formula  case  method  remark  thermochemical threshold E_th(0 K) [eV]
electron-impact production of Cl⁺ from gaseous RhCl with neutral Rh and 2 free electrons in the final state  -  B2GP-PLYP-D3(BJ)//ωB97X-D3(BJ)  not checked against measurements; a ground state's spin is unsure; an atom's spin-orbit lowering may be too small  16.36
reaction CuCl(N2)(g) + e⁻ → Cu(N2)⁺(g) + Cl(g) + 2e⁻  -  CCSD(T)//ωB97X-D3(BJ)  not checked against measurements  11.56
gas-phase ion-pair formation e⁻ + SiEt(OMe)3 → SiEt(OMe)2⁺ + OCH3⁻ + e⁻  -  ωB97M-V//ωB97X-D3(BJ)  not checked against measurements  9.54
gas-phase dissociative ionization e⁻ + Ru(CO)4(NMe3) → Ru(CO)3(NMe3) + CO⁺ + 2 e⁻  -  PBE0-D3(BJ)//ωB97X-D3(BJ)  not checked against measurements  15.25
gas-phase ion-pair formation e⁻ + BCpCl2 → BCl2⁺ + Cp⁻ + e⁻  -  r2SCAN-D4//ωB97X-D3(BJ)  not checked against measurements  9.10
gas-phase ion-pair formation e⁻ + SeMe(vinyl) → SeMe⁻ + C2H3⁺ + e⁻  -  CCSD(T)//ωB97X-D3(BJ)  not checked against measurements  10.01
gas-phase ion-pair formation e⁻ + iBu → C3H6⁺ + CH3⁻ + e⁻  parent molecule: isobutyl radical  PBE0-D3(BJ)//ωB97X-D3(BJ)  not checked against measurements  10.50
the gas-phase ion-pair formation e⁻ + WH2F3 → WHF3⁺ + H⁻ + e⁻  -  PBE0-D3(BJ)//ωB97X-D3(BJ)  not checked against measurements  10.13
gas-phase dissociative electron attachment e⁻ + SiH2Ph → SiH2 + Ph⁻  -  r2SCAN-D4//ωB97X-D3(BJ)  not checked against measurements  2.55
electron-attachment-induced cleavage of vapor-phase ZnCl2(CO) into neutral ZnCl(CO) and the atomic chlorine anion  -  r2SCAN-D4//ωB97X-D3(BJ)  not checked against measurements; a ligand is only loosely held, with no true bond  0.89
gas-phase dissociative electron attachment e⁻ + SnMe3(NH2) → SnMe2(NH2)⁻ + CH3  -  PBE0-D3(BJ)//ωB97X-D3(BJ)  not checked against measurements  1.24
gas-phase electron-impact dissociative ionization TeHCl + e⁻ → H⁺ + TeCl + 2e⁻  -  r2SCAN-D4//ωB97X-D3(BJ)  not checked against measurements  16.12